First-principles data

Crystal & Symmetry & Functional & Remark & Result & observed \\
\hline
PtCuAl & Fdd2 & r²SCAN & - & Cu–Al nearest-neighbor distance 2.57 Å; Pt–Al nearest-neighbor distance 2.58 Å & - \\
AuCr4Se8 & F-43m & r2SCAN+SOC & - & orbital moment of Au for a-axis magnetisation 0.042 Bohr magnetons; orbital moment of Cr for a-axis magnetisation -0.012 Bohr magnetons & - \\
Ca2Pt6GeP & Pmmn & r²SCAN & - & DOS at the Fermi level (SOC included) 0.45 per eV per atom & - \\
CsRbTl2Te2 & P-3m1 & r2SCAN+rVV10 & - & in-plane (ab) electron effective mass 0.32 m_e; electron effective mass me* along the c direction 0.88 m_e & - \\
ScHf3Ga12 & P4mm & r²SCAN & - & imaginary part of the interband dielectric function at 0.5 eV 36; imaginary part of the interband dielectric function at 0.75 eV 29; imaginary part of the interband dielectric function at 1 eV 30; imaginary part of the interband dielectric function at 1.25 eV 32; imaginary part of the interband dielectric function at 1.5 eV 35; imaginary part of the interband dielectric function at 2 eV 40 & - \\
AgBS2 & P2_1 & HSE06 & - & theoretical direct band gap 2.69 eV; theoretical band gap including spin-orbit coupling 2.57 eV & - \\
NiRh4Pd & P4/mmm & r²SCAN & - & G 109 GPa; Young's modulus E 280 GPa; Poisson ratio 0.29; mass density 11.8 g/cm3; hydrostatic bulk modulus 219 GPa; Ranganathan–Ostoja-Starzewski anisotropy index 0.49 & - \\
Rb2U3O8(IO3)4 & P-1 & r²SCAN & - & I–O nearest-neighbor distance 1.79 Å; U–O nearest-neighbor distance 1.80 Å; Rb–O nearest-neighbor distance 2.83 Å & - \\
BaTa2O6 & C2/m & HSE06 & - & theoretical band-gap energy 5.6 eV & BaTa2O6 (orthorhombic): band gap = 4.1 eV \\
SrCe2ZnN4 & Cmcm & r²SCAN & - & principal EFG component Vzz at the Sr site -2.48 ×10²¹ V/m²; Sr-site field-gradient asymmetry parameter 0.47; abs(CQ) for Sr 18.3 MHz; highest-frequency Sr NQR line 2.99 MHz; principal EFG component Vzz at the Ce site 10.4 ×10²¹ V/m²; Ce-site field-gradient asymmetry parameter 0.04 & - \\
HoZnPO & R-3m & r2SCAN shifted to the HSE06 gap & 4f levels left out & theoretical blueshift of the absorption onset from the bandgap 0.83 eV; direct absorption edge (α = 10 μm⁻¹) 3.44 eV; 589 nm absorption coefficient due to k-conserving transitions 0.071 per μm; theoretical maximum power conversion efficiency of a 0.5 μm thick solar cell from direct absorption 8.0 % & - \\
K4AuI3 & Cmmm & HSE06 & - & theoretical band-gap energy 3.7 eV & - \\